hybrid DFT (HSE06) predicts that the (110) surface of Cs2TlMnCl6 (Fm-3m) (7.5 Å film) (remark: doubtful: it includes the strain energy of another functional's geometry) has a surface energy of 0.12 J/m².
DFT (LDA) predicts that Ba2MgCd (P4/mmm) has a density of states within about 0.4 eV of the Fermi level of 0.888 states/eV per atom.
DFT (r2SCAN) predicts that a (010)-oriented AgAl₃ surface (No. 59) (film thickness 8.0 Å) has a mean distance to the nearest neighbour of 2.739 Å, a distance between the film's outermost nuclei of 6.179 Å and a shortest distance between two atoms of 2.714 Å.
hybrid DFT (HSE06) gives Sr2Sc2Ag2TeSe5 (Cm) a median energy of the optical transitions of 5.359 eV.
r2SCAN+D3(BJ) predicts that a Nb-on-Hf substitution (Nb_Hf) (site 1 of 2) in Hf₂ZrVSe₈ (No. 10) (1-in-4 replacement) has a density of states within about 0.4 eV of the Fermi level of 0.208 states/eV per atom, a spin polarisation near the Fermi level of 72.31 %, a net spin moment of the cell of 3.003 μB and a largest spin moment on one atom of 1.741 μB.
DFT (LDA) predicts that La₆AgGa (No. 139) (remark: doubtful: it includes the strain energy of another functional's geometry) has a formation energy of -0.18 eV per atom.
hybrid DFT (HSE06) gives the (100) surface of MgZn2WN4 (I-42m) (9.4 Å film) a calculated smallest direct gap of 1.290 eV.
DFT (r2SCAN) predicts that a neutral vacant Mn site (Va_Mn) in Mg₂MnRh₃ (No. 123) (24-atom supercell, referenced to the pure elements) has a formation energy of 2.91 eV.
HISS gives Hf₆ZnSn₂ (No. 189) a calculated band gap of 0.00 eV.
hybrid DFT (HSE06) predicts that a Bi-on-Si substitution (Bi_Si) in Sc₂Rh₅B₂Si (No. 127) (1-in-4 replacement) has a substitution energy of 2.32 eV.
DFT (r2SCAN) predicts that Sr₃NiAl₃Ge₂ (No. 157) has a density of states within about 0.4 eV of the Fermi level of 0.421 states/eV per atom.
DFT (r2SCAN) predicts that Hg₂Mo₂NiIr₃ (No. 107) has a density of 16.40 g/cm³, a mean distance to the nearest neighbour of 2.702 Å, a lattice constant a of 3.983 Å, a lattice constant c of 15.68 Å, a mean distance from Ir to its 12 nearest neighbours of 2.808 Å and a mean distance from Ni to its 12 nearest neighbours of 2.793 Å.
DFT (r2SCAN) gives the (100) surface of Hf2TaSi2 (P4/mbm) (16.9 Å film) a density of states within about 0.2 eV of the Fermi level of 0.553 states/eV per atom.
GAM gives C substituting for N (site 2 of 5) in CsSrN9 (C2/c) (1 in 36) a calculated widest gap near the Fermi level of 2.567 eV and a calculated gap between filled and empty levels of 0.713 eV.
DFT (r2SCAN) gives Pd₂PtGe₂ (No. 36) a density of states within about 0.2 eV of the Fermi level of 0.325 states/eV per atom.
r2SCAN+SOC gives Pt substituting for Cu (site 3 of 4) in NiCu3 (R-3m) (4.17% Pt) a density of states within about 0.4 eV of the Fermi level of 0.616 states/eV per atom.
DFT (r2SCAN) gives Ta substituting for W (site 1 of 2) in W2Ru5Co (Amm2) (1 in 8) a lattice constant a of 4.297 Å, a lattice constant b of 5.427 Å, a lattice constant c of 9.393 Å, a mean distance from the doped site to its 12 nearest neighbours of 2.710 Å and a change in volume per atom of 0.421 %.
DFT-PBEsol gives cubic Zr2C (Fd-3m) a calculated band gap of 0.00 eV.
DFT (r2SCAN) predicts that a (112̄0)-oriented BaTiH₄ surface (No. 166) (film thickness 6.9 Å) has a surface energy of -0.13 J/m².
hybrid DFT (HSE06) gives a (001)-oriented SrSnF₆ surface (No. 225) (film thickness 17.5 Å) an electron affinity of 3.28 eV.
DFT (r2SCAN) gives the (100) surface of Hf2Co2In (P4/mbm) (3.5 Å film) a surface energy of 1.91 J/m².
DFT-PBEsol gives a (001)-oriented Sc₂Ta₃C₄ surface (No. 12) (film thickness 6.9 Å) a calculated band gap of 0.00 eV.
r2SCAN+D3(BJ) predicts that a neutral vacant Cu site (Va_Cu) in CaPt₃Cu₂ (No. 191) (36-atom supercell, referenced to the pure elements) has a formation energy of 1.04 eV.
HISS gives the (100) surface of FeIr2Pt (I-4m2) (3.8 Å film) a density of states within about 0.2 eV of the Fermi level of 0.358 states/eV per atom, a spin polarisation near the Fermi level of 12.09 % and a largest spin moment on one atom of 3.624 μB.
DFT (r2SCAN) predicts that HfNi₄Ga₃ (No. 123) (remark: doubtful) has a refractive index at 589 nm of 3.266 and an extinction coefficient at 589 nm of 2.512.
MS1 predicts that FeNi₄Zn₃ (No. 123) has a density of states within about 0.4 eV of the Fermi level of 0.436 states/eV per atom, a spin polarisation near the Fermi level of -23.64 % and a largest spin moment on one atom of 3.018 μB.
DFT (r2SCAN) predicts that a (0001)-oriented VPt₃ surface (No. 194) (film thickness 6.7 Å) has a net magnetic moment of 0.22 μB per atom.
DFT (r2SCAN) gives Ni substituting for As in BaSbAs (P3m1) (1 in 9) a lattice constant a of 4.800 Å, a lattice constant c of 4.861 Å, a mean distance from the doped site to its 3 nearest neighbours of 2.446 Å and a change in volume per atom of -1.503 %.
hybrid DFT (HSE06) predicts that Ag substituting for Cu in Pt3CuAl2 (P4/mmm) (1 in 4) has a substitution energy of 0.42 eV.
DFT-PBEsol gives a (110)-oriented Sc₃HfCu₂ surface (No. 99) (film thickness 9.0 Å) a mean distance to the nearest neighbour of 2.637 Å, a distance between the film's outermost nuclei of 6.769 Å and a shortest distance between two atoms of 2.590 Å.
r2SCAN+rVV10 predicts that a (100)-oriented MgPb₂S₃ surface (No. 71) (film thickness 7.9 Å) has a surface energy of 0.64 J/m².
DFT-PBEsol gives Sr₄Pd₃Au₅Sn₂Ge₆ (No. 42) a formation energy of -0.61 eV per atom.